According to r2SCAN meta-GGA, Tl2Mo9S11 (R-3) has a plasma frequency of 0.82 eV, a rms Fermi velocity of 1.22 ×10⁵ m/s, a resistivity times mean free path of 98.5 ×10⁻¹⁶ Ω m², a lowest plasma frequency of 0.51 eV, a highest plasma frequency of 0.93 eV and a resistivity times mean free path along best axis of 77.5 ×10⁻¹⁶ Ω m².
According to r2SCAN meta-GGA, MoRu₃ intermetallic (Imm2) has a plasma frequency of 6.79 eV, a rms Fermi velocity of 5.48 ×10⁵ m/s, a resistivity times mean free path of 6.19 ×10⁻¹⁶ Ω m², a lowest plasma frequency of 6.33 eV, a highest plasma frequency of 7.02 eV and a resistivity times mean free path along best axis of 5.58 ×10⁻¹⁶ Ω m².
At the r2SCAN meta-GGA level, CoPd₃Zn₄ intermetallic (P4/mmm) shows a plasma frequency of 4.98 eV, a rms Fermi velocity of 7.02 ×10⁵ m/s, a resistivity times mean free path of 15.1 ×10⁻¹⁶ Ω m², a lowest plasma frequency of 3.80 eV, a highest plasma frequency of 5.48 eV and a resistivity times mean free path along best axis of 12.3 ×10⁻¹⁶ Ω m².
According to r2SCAN meta-GGA, SrMg₂In₄Al intermetallic (R-3m) has a plasma frequency of 5.58 eV, a rms Fermi velocity of 9.15 ×10⁵ m/s, a resistivity times mean free path of 15.5 ×10⁻¹⁶ Ω m², a lowest plasma frequency of 2.93 eV, a highest plasma frequency of 6.51 eV and a resistivity times mean free path along best axis of 11.8 ×10⁻¹⁶ Ω m².
At the r2SCAN meta-GGA level, TiVW₆ intermetallic (P4/mmm) shows a plasma frequency of 6.77 eV, a rms Fermi velocity of 7.48 ×10⁵ m/s, a resistivity times mean free path of 8.71 ×10⁻¹⁶ Ω m², a lowest plasma frequency of 6.68 eV, a highest plasma frequency of 6.94 eV and a resistivity times mean free path along best axis of 8.64 ×10⁻¹⁶ Ω m².
At the r2SCAN meta-GGA level, La₃Ni₄Ga₄ intermetallic (I-43m) shows a plasma frequency of 2.45 eV, a rms Fermi velocity of 2.84 ×10⁵ m/s, a resistivity times mean free path of 25.2 ×10⁻¹⁶ Ω m² and a spin polarisation of current of 52 %.
At the r2SCAN+rVV10 level, AuSnGeTe₃ (P2₁/m) shows a plasma frequency of 3.19 eV, a rms Fermi velocity of 5.80 ×10⁵ m/s, a resistivity times mean free path of 29.9 ×10⁻¹⁶ Ω m², a lowest plasma frequency of 2.21 eV, a highest plasma frequency of 3.69 eV and a resistivity times mean free path along best axis of 21.8 ×10⁻¹⁶ Ω m².
According to r2SCAN meta-GGA, Ni3AuN (Pmmm) has a plasma frequency of 3.72 eV, a rms Fermi velocity of 3.19 ×10⁵ m/s, a resistivity times mean free path of 12.7 ×10⁻¹⁶ Ω m², a lowest plasma frequency of 3.35 eV, a highest plasma frequency of 4.32 eV and a resistivity times mean free path along best axis of 10.1 ×10⁻¹⁶ Ω m².
At the r2SCAN meta-GGA level, the titanium tantalum silicide Ti₂Ta₃Si₄ (P2₁/c) shows a plasma frequency of 3.11 eV, a rms Fermi velocity of 4.08 ×10⁵ m/s, a resistivity times mean free path of 21.8 ×10⁻¹⁶ Ω m², a lowest plasma frequency of 2.94 eV, a highest plasma frequency of 3.22 eV and a resistivity times mean free path along best axis of 20.3 ×10⁻¹⁶ Ω m².
According to r2SCAN meta-GGA, Cs5Rb2Au5 (C2/m) has a plasma frequency of 1.62 eV, a rms Fermi velocity of 2.74 ×10⁵ m/s, a resistivity times mean free path of 54.2 ×10⁻¹⁶ Ω m², a lowest plasma frequency of 1.19 eV, a highest plasma frequency of 2.09 eV and a resistivity times mean free path along best axis of 33.9 ×10⁻¹⁶ Ω m².
According to r2SCAN meta-GGA, Mg₂NiAu₄ intermetallic (I4/mmm) has a plasma frequency of 4.09 eV, a rms Fermi velocity of 5.75 ×10⁵ m/s, a resistivity times mean free path of 20.0 ×10⁻¹⁶ Ω m², a lowest plasma frequency of 3.42 eV, a highest plasma frequency of 4.38 eV and a resistivity times mean free path along best axis of 19.8 ×10⁻¹⁶ Ω m².
According to r2SCAN meta-GGA, HfPt₆Cu intermetallic (P4/mmm) has a plasma frequency of 5.10 eV, a rms Fermi velocity of 4.08 ×10⁵ m/s, a resistivity times mean free path of 8.44 ×10⁻¹⁶ Ω m², a lowest plasma frequency of 4.55 eV, a highest plasma frequency of 5.36 eV and a resistivity times mean free path along best axis of 7.74 ×10⁻¹⁶ Ω m².
According to r2SCAN meta-GGA, Sr2Ni4SnAs3 (P-4m2) has a plasma frequency of 3.98 eV, a rms Fermi velocity of 4.30 ×10⁵ m/s, a resistivity times mean free path of 13.9 ×10⁻¹⁶ Ω m², a lowest plasma frequency of 2.81 eV, a highest plasma frequency of 4.46 eV and a resistivity times mean free path along best axis of 11.5 ×10⁻¹⁶ Ω m².
At the r2SCAN meta-GGA level, MgAu2 (Cmcm) shows a plasma frequency of 6.95 eV, a rms Fermi velocity of 11.3 ×10⁵ m/s, a resistivity times mean free path of 12.0 ×10⁻¹⁶ Ω m², a lowest plasma frequency of 6.53 eV, a highest plasma frequency of 7.34 eV and a resistivity times mean free path along best axis of 11.1 ×10⁻¹⁶ Ω m².
At the r2SCAN meta-GGA level, Y₂Fe₃Co intermetallic (R-3m) shows a plasma frequency of 2.96 eV, a rms Fermi velocity of 4.49 ×10⁵ m/s, a resistivity times mean free path of 28.1 ×10⁻¹⁶ Ω m², a lowest plasma frequency of 2.95 eV, a highest plasma frequency of 2.97 eV and a resistivity times mean free path along best axis of 27.6 ×10⁻¹⁶ Ω m².
At the r2SCAN meta-GGA level, the silver gallium tin sulfide Ag₂GaSnS₄ (I-4) shows a plasma frequency of 0.95 eV, a rms Fermi velocity of 1.78 ×10⁵ m/s, a resistivity times mean free path of 127 ×10⁻¹⁶ Ω m², a lowest plasma frequency of 0.89 eV, a highest plasma frequency of 0.97 eV and a resistivity times mean free path along best axis of 122 ×10⁻¹⁶ Ω m².